DFT results

According to r2SCAN meta-GGA, Ag8Cu4Al15In (R3m) has a density of states within about 0.4 eV of the Fermi level of 0.319 states/eV per atom. At the vdW-DF-C09 level, Ca₂Pd₃Sn₂ (R3m, #160) shows a density of states within about 0.4 eV of the Fermi level of 0.518 states/eV per atom. According to r2SCAN+SOC, Ir₂₁AlCd₂ (Immm, #71) has a density of states within about 0.4 eV of the Fermi level of 0.834 states/eV per atom. According to DFT (PBEsol), the neutral O interstitial (Oᵢ) in Pt₅Cu₇ (C2/m, #12) (36-atom simulation cell) has a density of states within about 0.4 eV of the Fermi level of 0.694 states/eV per atom. At the r2SCAN meta-GGA level, Hf2In4Ga (P4/mbm) shows a density of states within about 0.4 eV of the Fermi level of 0.453 states/eV per atom. At the r2SCAN+rVV10 level, Ru substituting for Fe (site 8 of 8) in Fe8Co5Ni3 (P4mm) (12.5% Ru) shows a density of states within about 0.4 eV of the Fermi level of 0.754 states/eV per atom, a spin polarisation near the Fermi level of -59.44 %, a net spin moment of the cell of 34.58 μB and a largest spin moment on one atom of 3.184 μB. According to HISS, C substituting for N (site 2 of 5) in Zr3Ti5N8 (F222) (1 in 16) has a density of states within about 0.4 eV of the Fermi level of 0.312 states/eV per atom. According to DFT (PBEsol), the neutral Te self-interstitial (Teᵢ) in Ca₆LaTe₈ (I4/mmm, #139) (30-atom simulation cell) (remark: doubtful: a missing or small moment may come from starting with too little spin, or none) has a density of states within about 0.4 eV of the Fermi level of 0.204 states/eV per atom. At the r2SCAN meta-GGA level, a Pd-on-Ni substitution (Pd_Ni) in Fe₆Co₃PtNi₂ (P4/mmm, #123) (12.5% Pd doping) shows a density of states within about 0.4 eV of the Fermi level of 0.649 states/eV per atom, a spin polarisation near the Fermi level of -56.23 %, a net spin moment of the cell of 98.28 μB and a largest spin moment on one atom of 3.052 μB. At the r2SCAN meta-GGA level, a neutral Mo-on-Pd antisite in Hf3Mo2Pd (Cmmm) (24-atom cell) shows a density of states within about 0.4 eV of the Fermi level of 1.054 states/eV per atom. At the DFT (PBEsol) level, a C-on-N substitution (C_N) in Fe₂CoCuN (P4/mmm, #123) (site fraction 1/8) shows a density of states within about 0.4 eV of the Fermi level of 0.973 states/eV per atom, a spin polarisation near the Fermi level of -25.59 %, a net spin moment of the cell of 34.26 μB and a largest spin moment on one atom of 1.691 μB. According to HSE06 hybrid DFT, a neutral Ru-on-vanadium antisite defect (Ru_V) (next to 8 V) in V₇Ru (Im3̄m, #229) (32-atom simulation cell) has a density of states within about 0.4 eV of the Fermi level of 0.950 states/eV per atom. At the revTPSS level, SnPtS3Te (P3m1) (remark: doubtful) shows a density of states within about 0.4 eV of the Fermi level of 0.260 states/eV per atom. According to HSE03, a Sr-on-Y substitution (Sr_Y) in LaYAgZn (P4mm, #99) (site fraction 1/8) has a density of states within about 0.4 eV of the Fermi level of 0.767 states/eV per atom. According to r2SCAN meta-GGA, a neutral Au vacancy defect (Vac_Au) (site 2 of 6) in BaAu₁₂ (C2/m, #12) (26-atom simulation cell) has a density of states within about 0.4 eV of the Fermi level of 0.253 states/eV per atom. At the r2SCAN+SOC level, ErCo₂Si₂ (I4/mmm, #139) shows a density of states within about 0.4 eV of the Fermi level of 1.122 states/eV per atom, a largest spin moment on one atom of 2.807 μB and a largest orbital moment on one atom, in size of 1.048 μB. According to DFT (PBEsol), a neutral Ni-on-Al antisite defect (Ni_Al) in NiAgAl₂ (P4/mmm, #123) (32-atom simulation cell) has a density of states within about 0.4 eV of the Fermi level of 0.337 states/eV per atom. At the DFT (PBEsol) level, an In-on-Ga substitution (In_Ga) (site 1 of 3) in Sr₂Pd₃AuGa₄ (P4̄m2, #115) (site fraction 1/16) shows a density of states within about 0.4 eV of the Fermi level of 0.503 states/eV per atom. At the rev-vdW-DF2 level, a neutral Ti vacancy (site 4 of 4) in ZrTi4VN6 (P1) (36-atom cell) shows a density of states within about 0.4 eV of the Fermi level of 0.361 states/eV per atom. At the mTASK level, Cl substituting for O in BaRu2O6 (P-31m) (16.7% Cl) (remark: doubtful: the average over energy may be far from the value at the Fermi level itself, and can even change the other way) shows a density of states within about 0.4 eV of the Fermi level of 0.503 states/eV per atom. According to rev-vdW-DF2, a neutral Sc vacancy defect (Vac_Sc) in ScCu₅ (F4̄3m, #216) (48-atom simulation cell) has a density of states within about 0.4 eV of the Fermi level of 0.530 states/eV per atom. At the mBEEF level, Y₂₁Se₁₃Cl (P3, #143) shows a density of states within about 0.4 eV of the Fermi level of 0.662 states/eV per atom. According to r2SCAN meta-GGA, YPd3Al2 (P63/mmc) has a density of states within about 0.4 eV of the Fermi level of 0.393 states/eV per atom. According to HSE06 hybrid DFT, TiNbAl₃Pt₃ (Pmm2, #25) has a density of states within about 0.4 eV of the Fermi level of 0.437 states/eV per atom, a shear modulus (Hill average) of 78.65 GPa, a Young's modulus (Hill average) of 205.1 GPa, a highest zone-centre vibration of the computed cell of 347.1 cm⁻¹, a Poisson's ratio (Hill average) of 0.304 and a longitudinal speed of sound in a polycrystal of 5.069 km/s.